Computed values

PBEsol+SOC gives DyAgCu₄ (No. 216) a density of states within about 0.2 eV of the Fermi level of 1.506 states/eV per atom, a largest spin moment on one atom of 4.605 μB and a largest orbital moment on one atom, in size of 2.961 μB.
r2SCAN gives Mn3Co3Ni2 (Immm) (+3% biaxial strain in the (100) plane) a density of states within about 0.2 eV of the Fermi level of 1.066 states/eV per atom, a spin polarisation near the Fermi level of 0.03 % and a largest spin moment on one atom of 3.218 μB.
r2SCAN predicts that cubic perovskite SrFeO₃ (+1% biaxial strain in the (001) plane) has a density of states within about 0.2 eV of the Fermi level of 0.158 states/eV per atom, a spin polarisation near the Fermi level of 22.72 %, a largest spin moment on one atom of 3.388 μB, an energy relative to the unstrained cell of 1.734 meV/atom and a mean in-plane stress, positive in tension of 2.794 GPa. In the lab, unstrained SrFeO3 (cubic perovskite, Pm-3m) shows an ordered moment of 2.7 μB (for Fe, spiral order, near-stoichiometric oxygen).
SG4 gives Pd₂Te₃ (No. 166) a density of states within about 0.2 eV of the Fermi level of 0.402 states/eV per atom.
HSE06 gives Zr₃TiHf₂Ge₄ (No. 38) a density of states within about 0.2 eV of the Fermi level of 0.567 states/eV per atom.
GAM predicts that Ti₂GaC (No. 160) (-1% uniaxial strain along [1-100]) has a density of states within about 0.2 eV of the Fermi level of 0.330 states/eV per atom and a mean Fermi velocity of 4.410 10⁵ m/s.
SOGGA11 predicts that Sc4Pt2PdNi (R-3m) (at 4 GPa) has a density of states within about 0.2 eV of the Fermi level of 0.630 states/eV per atom.
PBEsol gives Zr2W2N3 (C2/m) (+1.6% uniaxial strain along [100]) a density of states within about 0.2 eV of the Fermi level of 0.251 states/eV per atom, an energy relative to the unstrained cell of 2.888 meV/atom and a uniaxial stress, positive in tension of 4.750 GPa.
BLYP gives FeCo₂Rh (No. 25) (remark: not the ground state) a density of states within about 0.2 eV of the Fermi level of 1.451 states/eV per atom, a mean Fermi velocity of 2.201 10⁵ m/s, a spin polarisation near the Fermi level of -1.00 % and a largest spin moment on one atom of 2.416 μB.
BEEF-vdW gives ZrNb (No. 25) (on the lattice of TaNb) a density of states within about 0.2 eV of the Fermi level of 1.641 states/eV per atom.
PBEsol+SOC predicts that CoPd (No. 166) (at 12 GPa) has a density of states within about 0.2 eV of the Fermi level of 1.006 states/eV per atom, a largest spin moment on one atom of 1.835 μB and a largest orbital moment on one atom, in size of 0.092 μB. Measurements on CoPd (phase not stated) at ambient pressure find an ordered moment of 1.97 μB (for Co, neutron diffraction).
WC predicts that Co₂AlSi₂ (No. 164) (+3.38% shear strain between [1-100] and [11-20]) has a density of states within about 0.2 eV of the Fermi level of 0.293 states/eV per atom.
PBEsol predicts that NbMoCr₃C₂ (No. 8) (+1% uniaxial strain along [001]) (remark: doubtful: the average over energy may be far from the value at the Fermi level itself, and can even change the other way) has a density of states within about 0.2 eV of the Fermi level of 0.660 states/eV per atom.
r2SCAN predicts that Au6Cd (R-3) (at 5 GPa) has a density of states within about 0.2 eV of the Fermi level of 0.279 states/eV per atom.
r2SCAN+SOC predicts that Ag₃Pd₃InSb (No. 44) has a density of states within about 0.2 eV of the Fermi level of 0.357 states/eV per atom.
LDA gives IrO₃ (No. 167) (-2% biaxial strain in the (11-20) plane) a density of states within about 0.2 eV of the Fermi level of 0.447 states/eV per atom.
BLYP gives D019 MoIr₃ (-1.5% biaxial strain in the (0001) plane) (remark: doubtful: the average over energy may be far from the value at the Fermi level itself, and can even change the other way) a density of states within about 0.2 eV of the Fermi level of 0.620 states/eV per atom.
PBEsol gives Y₃PdNiCuAl₃ (No. 174) a density of states within about 0.2 eV of the Fermi level of 0.771 states/eV per atom.
r2SCAN predicts that Mo₅Al₂C₃ (No. 166) (on the lattice of Cr5Al2C3) has a density of states within about 0.2 eV of the Fermi level of 0.524 states/eV per atom.
rMS-RPBEl gives ZnSe (Fm-3m) a density of states within about 0.2 eV of the Fermi level of 0.316 states/eV per atom and a mean Fermi velocity of 4.658 10⁵ m/s.
r2SCAN gives WAs₂ (No. 36) (-0.5% uniaxial strain along [001]) a density of states within about 0.2 eV of the Fermi level of 0.182 states/eV per atom, an energy relative to the unstrained cell of 0.320 meV/atom and a uniaxial stress, positive in tension of -1.124 GPa.
MGGAC predicts that TaMoCo₄Al₂ (No. 123) (-0.75% biaxial strain in the (001) plane) has a density of states within about 0.2 eV of the Fermi level of 0.277 states/eV per atom, a spin polarisation near the Fermi level of 94.47 % and a largest spin moment on one atom of 1.301 μB.
HSE06 gives MoNi₃Cu₄ (No. 115) (on the lattice of CoNi3Cu4) a density of states within about 0.2 eV of the Fermi level of 0.497 states/eV per atom.
PBEsol gives IrRu₆ (No. 166) (on the lattice of IrCo6) a density of states within about 0.2 eV of the Fermi level of 0.766 states/eV per atom.
SG4 gives Ca₂Ni₂O₅ (No. 123) a density of states within about 0.2 eV of the Fermi level of 0.664 states/eV per atom.
PBEsol gives AgAu2Sb (Pmmm) a density of states within about 0.2 eV of the Fermi level of 0.355 states/eV per atom.
PBEsol predicts that RhAu₈ (No. 139) (+3% uniaxial strain along [001]) has a density of states within about 0.2 eV of the Fermi level of 0.463 states/eV per atom, an energy relative to the unstrained cell of 1.616 meV/atom and a uniaxial stress, positive in tension of 1.590 GPa.
MN15-L gives Ti2V2C3 (R3m) (+1% biaxial strain in the (0001) plane) a density of states within about 0.2 eV of the Fermi level of 0.398 states/eV per atom.
r2SCAN gives CdGe3C2 (P3m1) a density of states within about 0.2 eV of the Fermi level of 0.286 states/eV per atom.
AM05 predicts that CdSnSTe (No. 119) has a density of states within about 0.2 eV of the Fermi level of 0.196 states/eV per atom.
HSE06 gives Ti₃V₂N₄ (No. 12) (at 4 GPa) a density of states within about 0.2 eV of the Fermi level of 0.161 states/eV per atom.
PBEsol predicts that Co₂NiAl (No. 225) (-1.6% uniaxial strain along [111]) has a density of states within about 0.2 eV of the Fermi level of 0.994 states/eV per atom, a mean Fermi velocity of 2.094 10⁵ m/s, a spin polarisation near the Fermi level of -54.01 %, a largest spin moment on one atom of 0.956 μB, a magnetocrystalline anisotropy (positive for an easy axis) of -0.005 meV/atom and a magnetocrystalline anisotropy per volume (positive for an easy axis) of -0.077 MJ/m³.